DFT results

formula; functional; remark; result
amorphous S85In10Ge5; r2SCAN+rVV10; a learned potential made the glass; "density 2.662 g cm⁻³; modulus of elasticity 15.320 GPa; mean coordination 2.433; average bond distance 2.255 Å; formation energy -0.123 eV per atom"
amorphous Ta77La23 oxide; r2SCAN+rVV10; a learned potential made the glass; "density 7.405 g cm⁻³; modulus of elasticity 85.123 GPa; average number of nearest neighbors per cation 6.156; average bond distance 2.125 Å; formation energy -3.214 eV per atom"
Zr40Co30Cu18Ni12 glass; r²SCAN; a learned potential made the glass; "density 7.800 g cm⁻³; mean coordination 12.16; average bond distance 2.804 Å; formation energy -0.127 eV per atom"
amorphous Fe48B30Co22; r²SCAN; a learned potential made the glass; "density 7.403 g cm⁻³; mean coordination 11.93; average bond distance 2.401 Å; formation energy -0.027 eV per atom"
amorphous Te55Ge32As13; r2SCAN+rVV10; a learned potential made the glass; "density 5.369 g cm⁻³; modulus of elasticity 23.787 GPa; mean coordination 2.776; average bond distance 2.642 Å; formation energy 0.064 eV per atom"
amorphous ZnO–In2O3–HfO2–GeO2 (46.5 mol% ZnO, 16.3 mol% In2O3, 20.9 mol% HfO2, 16.3 mol% GeO2); r2SCAN+rVV10; a learned potential made the glass; density 6.68 g cm⁻³
amorphous Te78Ge22; r2SCAN+rVV10; a learned potential made the glass; "density 5.432 g cm⁻³; modulus of elasticity 19.256 GPa; mean coordination 2.570; average bond distance 2.714 Å; formation energy 0.077 eV per atom"
amorphous SiO2-La2O3 (molar ratio 93:7); a learned potential; -; "density 2.733 g cm⁻³; number of atoms per unit volume 65.701 atoms/nm³; coordination number averaged over all cations 4.304"